DFT results

reaction Ru(dmpd)2* → Ru(CH3C(CH)CHC(CH2)CH3)(dmpd)* + H* on Ru(0001) precovered with 5.0 O per nm², 1.59 nm² cell, dmpd: 2,4-dimethylpentadienyl / harmonic transition-state theory on r²SCAN+rVV10//rev-vdW-DF2 (remark: the same calculation in rev-vdW-DF2 missed its lab check on clean surfaces' barriers; any barrier to entering the layer is left out; may be too fast, as any rise to the separated fragments isn't counted) / log10 of the reaction probability per collision from the gas (300 °C, if the layer doesn't block it): 0.0
dissociation of adsorbed N2H4 to adsorbed NH2NH and H on Mo(110) with 2.3 preadsorbed acetylacetonate ligands per nm², 1.75 nm² cell, acac: acetylacetonate / harmonic transition-state theory on r²SCAN+rVV10//rev-vdW-DF2 (remark: the same calculation in rev-vdW-DF2 missed its lab check on clean surfaces' barriers; the layer has a lower arrangement that the search missed; any barrier to entering the layer is left out) / log10 of the reaction probability per collision from the gas (300 °C, if the layer doesn't block it): 0.0